formula & system & functional & isotropic HFCC of ⁷Li [MHz] & ⁷Li dipolar hyperfine coupling T (A∥ = a_iso + 2T) [MHz] & ⁷Li quadrupolar coupling constant CQ [MHz] & spin-up minus spin-down electron count in the atom's Voronoi cell [electrons] \\
\hline
wurtzite AlN & gallium–lithium complex (Ga_Al–Li_Al), charge +1, spin 3/2, about Cs symmetry, nucleus: Li with 4 N at 2.01 to 2.10 Å, part of the defect, 2.09 Å from the atom with the most spin & DD-PBE0 on HSE06 geometries & -3.44 & -1.06 & 0.13 & 0.125 \\